Computed values

We ran r2SCAN meta-GGA on orthorhombic ScPd2Sb (space group #71) and found that its density of states within about 0.4 eV of the Fermi energy is 0.240 states/eV per atom and its E − E(Fm-3m) is -13.26 meV per atom.

We ran OFR2 on InYS2 (space group Cmme) and found that its density of states within about 0.4 eV of the Fermi energy is 0.160 states/eV per atom.

When Ti10ON (space group P-1) (+2% uniaxial strain along [001]) is calculated with DFT-LDA, the density of states within about 0.4 eV of the Fermi energy is 0.961 states/eV per atom.

We ran r2SCAN+SOC on monoclinic La6Bi3PSe2 (space group #12) and found that its density of states within about 0.4 eV of the Fermi energy is 0.386 states/eV per atom.

When tetragonal Hf9Pd11 (space group #87) (P = 4 GPa) is calculated with r2SCAN+rVV10, the density of states within about 0.4 eV of the Fermi energy is 0.631 states/eV per atom.

When monoclinic Ti8C2N3 (space group #12) is calculated with LAK, the density of states within about 0.4 eV of the Fermi energy is 0.501 states/eV per atom.

We ran r2SCAN meta-GGA on tetragonal Ir2ZnAl (space group #123) (remark: doubtful) and found that its density of states within about 0.4 eV of the Fermi energy is 0.264 states/eV per atom.

When Sr12Ag2MgIn (space group Cmmm) is calculated with mBEEF, the density of states within about 0.4 eV of the Fermi energy is 0.949 states/eV per atom.

When trigonal In5AlN3As3 (space group #156) is calculated with DFT (PBEsol), the density of states within about 0.4 eV of the Fermi energy is 0.112 states/eV per atom.

When VCoSi (space group Pnma) (+5.4% shear strain between [100] and [010]) is calculated with LAK, the density of states within about 0.4 eV of the Fermi energy is 0.568 states/eV per atom.

When tetragonal Gd3AlO (space group #115) is calculated with DFT (PBEsol), the density of states within about 0.4 eV of the Fermi energy is 1.062 states/eV per atom and the largest single-site spin moment (m_max) is 6.918 Bohr magnetons.

When orthorhombic Zr3Bi2As (space group #63) is calculated with HSEsol, the density of states within about 0.4 eV of the Fermi energy is 0.391 states/eV per atom.

We ran SOGGA on orthorhombic ZrNiSi (space group #62) (remark: doubtful: the average over energy may be far from the value at the Fermi level itself, and can even change the other way) and found that its density of states within about 0.4 eV of the Fermi energy is 0.476 states/eV per atom.

We ran r2SCAN+rVV10 on TaSn2PtS8 (space group P2/m) (-0.5% biaxial strain in the (001) plane) (remark: doubtful: the average over energy may be far from the value at the Fermi level itself, and can even change the other way) and found that its density of states within about 0.4 eV of the Fermi energy is 0.231 states/eV per atom.

We ran HSEsol on Ti4CoAg8Al3 (space group P4/mmm) (at 8 GPa) and found that its density of states within about 0.4 eV of the Fermi energy is 0.372 states/eV per atom, its degree of spin polarisation around EF is 7.73 % and its largest single-site spin moment (m_max) is 2.011 Bohr magnetons.

When monoclinic C18H8N4Te2 (space group #12) (+2% (001) biaxial strain, out-of-plane dimension fixed) is calculated with r2SCAN meta-GGA, the density of states within about 0.4 eV of the Fermi energy is 0.128 states/eV per atom.

When monoclinic W5Mo7 (space group #10) (-1% isotropic strain within the (001) plane) is calculated with DFT-LDA (remark: doubtful), the density of states within about 0.4 eV of the Fermi energy is 0.577 states/eV per atom.

We ran revTPSS on cubic PtNiAl2 (space group #221) and found that its density of states within about 0.4 eV of the Fermi energy is 0.418 states/eV per atom.

When tetragonal Ru3Ni3GeSi5 (space group #99) is calculated with HSE06 hybrid DFT, the density of states within about 0.4 eV of the Fermi energy is 0.287 states/eV per atom.

We ran r2SCAN+D3(BJ) on trigonal TiMo3S6Te2 (space group #156) (-1.6% isotropic strain within the (0001) plane) and found that its density of states within about 0.4 eV of the Fermi energy is 0.222 states/eV per atom, its E_strain is 7.774 meV per atom and its average of the two in-plane principal stresses (tension taken as positive) is -3.919 GPa.

When TaPb2 (space group Fddd) (+3% uniaxial strain along [010]) is calculated with DFT (PBEsol), the density of states within about 0.4 eV of the Fermi energy is 0.550 states/eV per atom, the E_strain is 8.016 meV per atom and the σ_uniaxial (tensile > 0) is 3.337 GPa.

When orthorhombic Hf3NbO8 (space group #65) (uniaxial strain ε = +1.5% along [010]) is calculated with DFT (PBEsol), the density of states within about 0.4 eV of the Fermi energy is 0.410 states/eV per atom, the E_strain is 3.347 meV per atom and the σ_uniaxial (tensile > 0) is 6.648 GPa.

When monoclinic CaCuAuSn2 (space group #8) is calculated with DFT (PBEsol), the density of states within about 0.4 eV of the Fermi energy is 0.376 states/eV per atom and the ΔE vs. P2/c order is -1.429 meV per atom.

We ran r2SCAN+SOC on monoclinic Au8Ag3 (space group #12) (+3% isotropic strain within the (001) plane) (remark: doubtful: the k-mesh, or the interpolation on it, may be too coarse) and found that its density of states within about 0.4 eV of the Fermi energy is 0.262 states/eV per atom.

When trigonal SnTiPtSe6 (space group #162) is calculated with rSCAN, the density of states within about 0.4 eV of the Fermi energy is 0.219 states/eV per atom.

We ran AM05 on trigonal Sn5SiGe6 (space group #156) (-1% isotropic strain within the (0001) plane) and found that its density of states within about 0.4 eV of the Fermi energy is 0.092 states/eV per atom, its E_strain is 2.201 meV per atom and its average of the two in-plane principal stresses (tension taken as positive) is -1.280 GPa.

We ran rev-vdW-DF2 on 1T-VTe2 (ferromagnetic (0001) sheets with alternating magnetization) and found that its density of states within about 0.4 eV of the Fermi energy is 0.862 states/eV per atom, its largest single-site spin moment (m_max) is 0.797 Bohr magnetons and its total energy referenced to the ferromagnetically initialised calculation is 1.88 meV per V atom.

We ran HSE06 hybrid DFT on triclinic Ti2Ta2Ru2Co3Ni3 (space group #1) and found that its density of states within about 0.4 eV of the Fermi energy is 0.768 states/eV per atom.

We ran DFT (PBEsol) on trigonal AgPtB (space group #164) (uniaxial strain ε = -3% along [11-20]) (remark: doubtful: the cells may differ in a second way, such as a distortion that only some of them made, so their differences needn't come from the stated change) and found that its density of states within about 0.4 eV of the Fermi energy is 0.366 states/eV per atom.

When NpAlGa (space group P63/mmc) is calculated with DFT (PBEsol), the density of states within about 0.4 eV of the Fermi energy is 1.568 states/eV per atom, the degree of spin polarisation around EF is 38.74 %, the largest single-site spin moment (m_max) is 3.083 Bohr magnetons and the ΔE relative to the P6/mmm ordered structure (20% unlike pairs) is -8.338 meV per atom.

When V2W4C3N3 (space group P3m1) is calculated with DFT-LDA, the density of states within about 0.4 eV of the Fermi energy is 0.311 states/eV per atom.

We ran r2SCAN meta-GGA on tetragonal MnGaGe (space group #129) (ferromagnetic (110) sheets with alternating magnetization) and found that its density of states within about 0.4 eV of the Fermi energy is 0.465 states/eV per atom, its largest single-site spin moment (m_max) is 3.380 Bohr magnetons and its energy relative to the FM-initialized state is 47.60 meV per Mn atom. As measured, MnGaGe (Cu2Sb type, P4/nmm) has an ordered moment of 1.66 μB (for Mn, M(I) site).